HSE06 run on RbSr3Cu11CoO16 [C2/m] finished: density = 5.03 g/cm^3, energy relative to the most stable decomposition products = 34 meV atom⁻¹
r2SCAN+rVV10 run on tetragonal Ta4HgSe2 [#139] finished: density = 12.74 g/cm^3, energy relative to the most stable decomposition products = 7 meV atom⁻¹, cohesive energy = 6.09 eV atom⁻¹, N(EF) = 0.57 per eV per atom
r2SCAN+rVV10 run on CO2 [P42/mnm] finished: density = 1.81 g/cm^3, energy relative to the most stable decomposition products = 9 meV atom⁻¹, cohesive energy = 5.84 eV atom⁻¹ [measured: CO2 (solid, Pa-3): density 1530 kg/m³ (194 K)]
r2SCAN+rVV10 run on cubic GeSe2 (germanium(IV) selenide) [#227] finished: density = 5.65 g/cm^3, energy relative to the most stable decomposition products = 145 meV atom⁻¹, cohesive energy = 3.31 eV atom⁻¹, N(EF) = 0.30 per eV per atom [measured: GeSe2 (amorphous): density 4.16 g/cm³ (293 K); GeSe2 (phase not stated): cohesive energy 3.14 eV per atom (heats of formation)]